{"formula": "O vacancy with added N near the amorphous SiO2/amorphous InGaZnO4 interface (model 2)", "case": "distance from interface 1 into the amorphous InGaZnO4: 2.3 Å", "xc": "HSE06 hybrid DFT", "remark": "one site in one model", "integrated spin density in charge state +3 [μ_B]": 2, "shortest bond length of the N atom, to O, charge state +3 [Å]": 1.231, "IAO charge of the N atom, charge state +3 [e]": -0.18, "max. Hirshfeld spin per atom (N, q = +3) [μ_B]": 1.02}
{"formula": "isolated neutral Na–Co diatomic system", "case": "lowest-energy state found, with respect to the isolated atoms", "xc": "scalar-relativistic ωB97M-V", "remark": "not checked against measurements", "two-body interaction energy at 0.45 Å separation [eV]": 800.4, "two-body interaction energy at 0.5 Å separation [eV]": 580.9, "two-body interaction energy at 0.6 Å separation [eV]": 329.0, "two-body interaction energy at 0.7 Å separation [eV]": 200.7, "two-body interaction energy at 0.8 Å separation [eV]": 126.4, "two-body interaction energy at 0.9 Å separation [eV]": 78.88}
{"formula": "loss of one H atom from adsorbed CH3CH2CH2C to the Ir(111) surface, leaving CH3CH2CHC* and H*", "xc": "rev-vdW-DF2", "C-H bond length in the transition state (breaking bond) [Å]": 1.55, "magnitude of the TS imaginary frequency with the slab atoms held fixed [cm^-1]": 664, "q_Bader(ads) at the TS [e]": -0.18, "zero-point energy correction to the forward activation energy [eV]": -0.15}
{"formula": "perovskite CaTiO3", "case": "(001) film at -1% biaxial strain, space group Pm", "xc": "r2SCAN+rVV10", "remark": "not checked against measurements", "proportion of the valence band edge derived from oxygen states": 0.95, "proportion of the conduction band edge derived from titanium states": 0.93, "proportion of the conduction band edge derived from oxygen states": 0.06}
{"formula": "pre-reaction complex for the gas-phase abstraction reaction WOCl4 + CH3 → WOCl3 + CH3Cl", "case": "2S+1 = 2", "xc": "PW6B95-D3(BJ)//ωB97X-D3(BJ)", "remark": "not checked against measurements; strong spin-orbit coupling is left out", "enthalpy relative to the separated reactants at 298 K [kJ/mol]": -23.9}
{"formula": "amorphous InGaZnO4 with 6.9 OH per nm²", "case": "C atom (bonded to H and 2 C, and to Ga of the surface) of intact adsorbed InCp, coverage 0.86 per nm²", "xc": "HSE06 ΔSCF on r2SCAN+rVV10 geometries", "remark": "not checked against measurements; one small patch, and a learned potential made the glass; the surface is metastable, as it has a lower form; partly dissociated, with a bond stretched by over 18%", "core-level C 1s binding-energy shift (relative to C bonded to H, 2 C and In in gaseous InCp) [eV]": -1.23}
{"formula": "Co(CO)3(NO) adsorbed on Si-terminated CoSi2(111) precovered with 3.6 CO per nm²", "case": "1.12 nm² cell", "xc": "r2SCAN+rVV10//rev-vdW-DF2", "remark": "the same calculation in rev-vdW-DF2 missed its lab check on clean surfaces", "energy of adsorption (negative = exothermic) [eV]": -0.51, "E_ads − E_ads(clean surface), positive if weaker [eV]": -0.05}
{"formula": "HfZrO4", "sg": "Pc", "case": "C–Si defect pair (C(O)–Si(Hf)), ordered alloy, ground-state structure in each charge state", "xc": "r2SCAN meta-GGA", "remark": "not checked against measurements", "relaxation volume of the defect with charge +1, electron chemical potential at the VBM [Å^3]": 4.2, "charge-state +1 relaxation volume, Fermi level pinned to the conduction band edge [Å^3]": 6.3}